Computed values

formula, space group, case, theory, result
Cd2SSe, P3m1, -, PBE+D3, direction-averaged hole mass m_h (harmonic mean) 0.250 mₑ
sinoite (N₂OSi₂), -, -1% uniaxial strain along [100], DFT (PBE), "direction-averaged hole mass m_h (harmonic mean) 2.551 mₑ; elastic strain energy 1.112 meV/atom; uniaxial stress (+ tensile, − compressive) -2.739 GPa"